{"compound": "AlCl3 adsorbed on Al-terminated Al3Ta(110) precovered with 8.6 CH3O per nm²", "system": "1.4 nm² cell", "method": "rev-vdW-DF2", "remark": "the surface itself rearranges; the layer rearranges into a lower form than its reference; it may split as it lands", "net Bader charge on the adsorbate [e]": -0.02, "work function change on adsorption [eV]": 0.59, "highest harmonic wavenumber of the adsorbate [cm-1]": 570}
{"compound": "clean Rh(111)", "system": "ordered monolayer of the carboxylic acid C12H24O2 (R-COOH → RCOO* + ½ H2, R = undecyl), 4.6 molecules per nm², 2 per cell", "method": "r2SCAN+rVV10 on rev-vdW-DF2 geometries", "remark": "this kind of calculation missed its lab check; such changes were mostly too negative", "change in work function on coating [eV]": -1.48}
{"compound": "homogeneous gas-phase protolytic reaction between Ta(CH3)3Cl2 and CH3CH2OH producing Ta(CH3CH2O)(CH3)3Cl and HCl", "method": "ωB97X-D3(BJ)", "Ta-Cl distance (reacting bond in the first reactant) [Å]": 2.33, "Ta-Cl Mayer bond order (reacting bond in the first reactant)": 1.11, "Hirshfeld charge on the Ta in the first reactant [e]": 0.68, "H-O distance (reacting bond in the second reactant) [Å]": 0.96, "H-O Mayer bond order (reacting bond in the second reactant)": 0.98}
{"compound": "cubic Mo3Al", "space_group": "Pm-3n, No. 223", "system": "Cr3Si-type structure, in shear on (001) along [110], other stresses relaxed", "method": "r2SCAN meta-GGA", "remark": "this method missed its lab check", "ideal shear strength (first peak of the true stress) [GPa]": 22.7, "ratio of the ideal strength to the shear modulus": 0.203}
{"compound": "underdense amorphous InGaZnO4 of density 5.24 g/cm³", "system": "O atom (of those within 4 Å) whose 1s level changes most at an O vacancy holding two H (charge 0)", "method": "LAK on r2SCAN geometries", "remark": "such values missed their lab check; a learned potential made the glass; some sites include a lasting rearrangement of the glass", "size of the quadrupole coupling C_Q of ¹⁷O (mean over 9 sites) [MHz]": 3.29, "size of the quadrupole coupling C_Q of ¹⁷O (lowest of 9 sites) [MHz]": 1.10, "size of the quadrupole coupling C_Q of ¹⁷O (highest of 9 sites) [MHz]": 4.64, "scatter (1σ) of the size of the quadrupole coupling C_Q of ¹⁷O (over 9 sites) [MHz]": 1.26}
{"compound": "Si on C's site near the interface of nitrided SiO2 on the polar faces of 4H-SiC", "system": "3.8 Å into the 4H-SiC from interface 1, the Si face, (0001), of 4H-SiC against nitrided SiO2, at a site bonded to 4 Si", "method": "HSE06 hybrid DFT", "remark": "one site in one model", "net spin moment (charge state +2) [μB]": 0.00, "length of the Si atom's shortest bond, to Si (charge state +2) [Å]": 2.188, "intrinsic atomic orbital (IAO) charge of the Si atom (charge state +2) [e]": 0.00}
{"compound": "reaction Ru(C6H6)(chd)* → Ru(C6H6)* + chd* on Ru(10-15) precovered with 11.8 H per nm²", "system": "1.69 nm² cell, chd: 1,3-cyclohexadiene", "method": "harmonic transition-state theory on optB88-vdW//rev-vdW-DF2", "remark": "the same calculation in rev-vdW-DF2 missed its lab check on clean surfaces' barriers; an adsorbate's ring lies on the surface, and has nearly left its metal; DFT didn't follow the whole path; may be too fast, as any rise to the separated fragments isn't counted", "log10 of the forward rate constant in s⁻¹ (200 °C)": 9.9, "log10 of the forward rate constant in s⁻¹ (300 °C)": 10.6, "log10 of the forward rate constant in s⁻¹ (400 °C)": 11.1}
{"compound": "GaN (gallium nitride)", "system": "beryllium–manganese complex (Be_{i}–Mn_{Ga}), in its lowest form at each charge", "method": "HSE06 hybrid DFT", "remark": "not checked against measurements", "relaxation volume (charge +1, Fermi level at the valence band top) [Å³]": 8.9, "relaxation volume (charge +1, Fermi level at the conduction band bottom) [Å³]": 15.0, "slope of the formation energy with tensile biaxial strain in the (001) plane (charge +1, Fermi level at the valence band top) [meV/%]": -119, "slope of the formation energy with tensile strain under uniaxial stress along [100] (charge +1, Fermi level at the valence band top, minimum over orientations) [meV/%]": -49, "slope of the formation energy with tensile strain under uniaxial stress along [100] (charge +1, Fermi level at the valence band top, maximum over orientations) [meV/%]": -24}
{"compound": "the reaction Al(N(CH3)2)2(CH3)* → Al(N(CH3)2)(CH3)* + N(CH3)2* on Al-terminated D023-ZrAl3(110)", "method": "harmonic transition-state theory on optB88-vdW//rev-vdW-DF2", "remark": "the same calculation in rev-vdW-DF2 missed its lab check on barriers", "log10 of the forward rate constant in s⁻¹ (200 °C)": 6.9, "log10 of the forward rate constant in s⁻¹ (300 °C)": 8.1, "log10 of the forward rate constant in s⁻¹ (400 °C)": 8.9, "log10 of the backward rate constant in s⁻¹ (300 °C, per site at unit coverages)": 3.9, "log10 of the reaction probability per collision from the gas (300 °C)": 0.0}
{"compound": "InSb (F-43m) with C on 6.25% of the Sb sites (9.0×10²⁰ cm⁻³)", "system": "periodic array of neutral dopants, at the undoped r2SCAN+rVV10 lattice, no spin-orbit coupling", "method": "r2SCAN meta-GGA", "remark": "not checked against measurements", "band velocity relative to the undoped band's (corrected for the array's band folding, at the Fermi surface)": 0.94, "spectral weight kept by the unfolded band (at the Fermi surface) [%]": 86, "share of the band on C (at the Fermi surface) [%]": 1.3, "share of the band on the replaced atom before doping (at the Fermi surface) [%]": 4.9}
{"compound": "(101)-oriented α-cristobalite SiO2 with surface concentrations of 2.4 × 10¹⁴ OSi(CH3)3/cm² and 2.4 × 10¹⁴ OH/cm²", "system": "O atom (in a molecule with no bond to the surface; bonded to C and Hf) of intact adsorbed Hf(MeCp)2Me(OMe), coverage 0.61 per nm²", "method": "HSE06 ΔSCF on r2SCAN+rVV10 geometries", "remark": "not checked against measurements; one of several forms of this termination", "core-level O 1s binding-energy shift (relative to O bonded to C and Hf in gaseous Hf(MeCp)2Me(OMe)) [eV]": -0.97}
{"compound": "aqueous-phase Si–C bond cleavage by H2O in SiF3-CH2Si(OH)3 (SiC or SiCO cluster model)", "system": "3 further explicit waters, in pure water, associative path", "method": "ωB97M-V/SMD//B3LYP-D4", "remark": "this method missed its lab check; no saddle was found, so a constrained structure stands in for it", "electronic energy of the first transition state relative to the separated reactants (Si-O forms) [kJ/mol]": -30.7}
{"compound": "CuAu-type In0.5Ga0.5As", "system": "carbon–carbon complex (C_{As}–C_{As}), In and Ga in alternate (001) planes (the real alloy is mostly random), charge +2, C1 symmetry, local vibrational mode: the highest of 4 found about its light atoms, mainly a stretch of C-C", "method": "RPBE at r2SCAN's lattice", "harmonic wavenumber (64-site cell, one k-point) [cm-1]": 1837}
{"compound": "hexagonal NbSi2 (niobium disilicide)", "space_group": "P6_222, No. 180", "system": "gallium hopping between interstitial positions", "method": "optB86b-vdW on r2SCAN geometries", "remark": "not checked against measurements", "migration barrier (along [001]) [eV]": 0.61, "migration barrier (in all three dimensions) [eV]": 0.64, "solution energy at the highest saddle (against bulk Ga) [eV]": 4.08}
{"compound": "In(OH)2(H2O)-OGa(OH)2(H2O) cluster (model of an In-, Ga-, Zn- or Sn-based oxide such as IGZO or ITO) undergoing In-O bond cleavage by HCl in aqueous solution", "system": "3 further explicit waters, etchant at 1 mol/L, its parts already together, a path on which the metal first binds the new group", "method": "LC-ωPBE-D3(BJ)/SMD//B3LYP-D4", "remark": "this method missed its lab check; the metal has fewer neighbors than in many solids, so may react far more easily than its film; the metal may hold too few waters; ωB97M-V's barriers on metals are below measured ones; forms with a further bridge, which can be much lower, were left out", "Gibbs energy barrier at 25 °C (largest rise from the reactants or any minimum reached first) [kJ/mol]": 33.6, "log10 of the Eyring rate per bond in s⁻¹ (25 °C, 1 mol/L of preassociated etchant)": 6.9}
{"compound": "amorphous In-Ga-Zn oxide (In:Ga:Zn = 3:1:1)", "system": "O atom (neighbours Zn at 2.02 Å (which has 5 O), In at 2.18 Å (6 O), In at 2.25 Å (6 O), In at 2.25 Å (6 O)), defect-free, quenched sample 7", "method": "LAK ΔSCF on r2SCAN geometries", "remark": "not checked against measurements; a learned potential made the glass", "core-level O 1s binding-energy shift (relative to its element's mean in the defect-free film) [eV]": -0.28}
{"compound": "clean Pt(111)", "system": "surface Pt atom (bonded to 9 Pt, and to O of the adsorbate; level with the adsorbate-free surface's top heavy atom) beside intact adsorbed iPrOH, coverage 0.94 per nm²", "method": "RPBE ΔSCF on r2SCAN+rVV10 geometries", "core-level Pt 4f7/2 binding energy (from the Fermi level, calibrated to one measured line) [eV]": 70.95, "core-level Pt 4f7/2 binding-energy shift (relative to the substrate's own line) [eV]": -0.12}
{"compound": "second transition state in the aqueous cleavage of the Si-O bond of Si(CH3)(OH)2-OSiH3 (a cluster model of a low-k organosilicate) by acid hydrolysis with H3O⁺", "system": "2 further explicit waters, etchant at 1 mol/L, associative path; at this point: Si-O breaks and H transfer", "method": "ωB97M-V/SMD//B3LYP-D4", "Si-O Wiberg bond order (bond to the leaving group)": 0.22, "intrinsic atomic orbital charge on the central Si [e]": 1.81, "intrinsic atomic orbital charge on the leaving O [e]": -0.83}
{"compound": "reaction NiCp(NO)* + H* → Ni(NO)* + CpH* on Ni/Si-terminated NiSi(111) precovered with 2.6 H per nm²", "system": "1.16 nm² cell", "method": "r2SCAN+rVV10//rev-vdW-DF2", "remark": "the same calculation in rev-vdW-DF2 missed its lab check on clean surfaces' barriers; the layer rearranges into a higher form than its reference, and a lower one may exist; a lower path, on which other bonds change too, may exist; the clean surface's value is doubtful; only an estimate, as no saddle converged; further bonds break past the saddle", "energy of the transition state less that on the clean surface, both relative to the gas [eV]": 0.98}
{"compound": "Cl-doped ZnTe (F-43m, 6.25% of Te sites substituted, 1.1×10²¹ cm⁻³)", "system": "periodic array of neutral dopants, at the undoped r2SCAN+rVV10 lattice, no spin-orbit coupling", "method": "TASK on r2SCAN geometries", "remark": "not checked against measurements", "Fermi level above the conduction band edge (undoped host with as many electrons in rigid bands) [eV]": 0.592, "density of states at the Fermi level (undoped host with as many electrons in rigid bands) [per eV per cm³]": 6.2e+21}
{"compound": "non-crystalline CaMgSi2O6", "system": "reaction Mg-O + HF → Mg-F + H-O of one molecule with one Mg-O bond, at one 1.92 Å bond picked for a low transition state, with the attacked Mg bonded to 5 O, and the leaving O to 1 Si, 1 Mg and 1 Ca at angles of 119° and 131° to the bond", "method": "r2SCAN+rVV10", "remark": "this method missed its lab check on reaction energies; a learned potential made the glass; other bonds change too; the search is unsure in glasses with a metal; the molecule falls apart with no barrier; the attacked bond doesn't fully break", "free energy of reaction (each gas at 1 bar, 25 °C) [eV]": -1.08, "free energy of reaction (each gas at 1 bar, 400 °C) [eV]": -0.50, "free energy of reaction (each gas at 1 bar, 900 °C) [eV]": 0.24}
{"compound": "amorphous indium gallium oxide with an atomic In:Ga ratio of 2:1", "system": "O atom (bonded to 3 In and 1 Ga; 3.55 Å from the defect) at interstitial H (charge -1; as a hydroxyl; nearest metals Ga at 2.4 Å, In at 2.6 Å, Ga at 2.8 Å, In at 3.0 Å and In at 3.1 Å)", "method": "HSE06 on r2SCAN geometries", "remark": "such values missed their lab check; a learned potential made the glass; metals trap two of the electrons, and in HSE06 such forms are almost never as stable as charge +1", "quadrupole coupling C_Q of ¹⁷O [MHz]": -2.19}
{"compound": "Si dangling bond (backed by three N) with the Si replaced by Sb, near the interface of Si3N4 on the polar faces of Al0.25Ga0.75N", "system": "5.1 Å into the amorphous Si3N4 from interface 2, the N face, (000-1), of Al0.25Ga0.75N against Si3N4", "method": "HISS", "remark": "one site in one model; a metastable level in HSE06; its depth differs with its charge; the same calculation in HSE06 missed its lab check", "transition level above valence band of Al0.25Ga0.75N (+1/0) [eV]": 1.67}
{"compound": "thermal ALD of MoSi2 by sequential MoBr4, then Si2Cl6, then H2 exposures on Mo/Si-terminated tetragonal-phase MoSi2(110)", "system": "doses: 10 Pa for 2 s then 100 Pa for 10 s then 100 Pa for 10 s, with 5 s purges", "method": "a mean-field microkinetic model on r2SCAN+rVV10//rev-vdW-DF2 (worse than guessing on published processes)", "remark": "this model missed its lab check; growth from the precursor alone may be false; some by-products' volatility is assumed; near this end, the outcome rests on a by-product's vapour pressure, which is very unsure", "highest temperature of the ALD window (scanned from 50 to 400 °C) [°C]": 400}